{"compound": "ordered MoSe0.5Te1.5", "space_group": "P3m1", "method": "GW (G₀W₀@PBE)", "computed bandgap [eV]": 0.93}
{"compound": "V2Ba4O9", "space_group": "P63/m", "method": "PBE+U", "mean atomic volume [Å³ per atom]": 16.7}
{"compound": "In3PAsSb", "space_group": "Imm2", "system": "biaxial ε∥ = +1.5%, (001) plane", "method": "PET-OMAD-S (machine-learned potential)", "elastic strain energy [meV atom⁻¹]": 2.488, "mean in-plane normal stress in the tension-positive convention [GPa]": 0.912}
{"compound": "SnAlCr2Ti4", "space_group": "R-3m", "method": "optB86b-vdW", "computed bandgap [eV]": 0.00}
{"compound": "SnSiCS", "system": "2D slab", "method": "GGA-PBEsol", "remark": "doubtful", "E_vac − E_CBM [eV]": 3.58}
{"compound": "NiFeAsBr", "space_group": "P3m1", "method": "GGA-PBEsol", "E_f [eV per atom]": -0.02}
{"compound": "yttrium hafnate pyrochlore", "system": "+2% uniaxial deformation along [001]", "method": "GGA-PBE", "mean atomic volume [Å³ per atom]": 13.4}
{"compound": "Zr2BiNaO6", "space_group": "Fm-3m", "method": "PBE0@PBE", "computed lowest direct band-gap energy E_dir [eV]": 2.940}